Calculated properties

Carbon replacing boron in LaRu2In2B (P4/mmm, #123) (1 in 4) was studied in HSE06 (remark: doubtful: it includes the strain energy of another functional's geometry), where its substitution energy equals 1.10 eV. IrPtCo6Ni2 (Pm, #6) was studied in PBEsol, where its density of states within about 0.4 eV of the Fermi level equals 1.193 states/eV per atom, its spin polarisation near the Fermi level equals -53.43 %, its shear modulus (Hill average) equals 125.0 GPa, its Young's modulus (Hill average) equals 321.6 GPa, its highest zone-centre vibration of the computed cell equals 281.8 cm⁻¹ and its largest spin moment on one atom equals 1.819 μB. Within HSE06@PBE, neutral selenium on the thallium site in LaTlSe2 (R-3m, #166) (28-atom cell) is found to have a calculated widest gap near the Fermi level of 1.800 eV, a calculated gap between filled and empty levels of 1.066 eV, a net spin moment of the cell of 3 μB and a largest spin moment on one atom of 0.872 μB. A sheet of MnS6F2 (C2/m) (2 layers) was studied in r2SCAN+rVV10 (remark: not the ground state), where its largest spin moment on one atom equals 4.364 μB.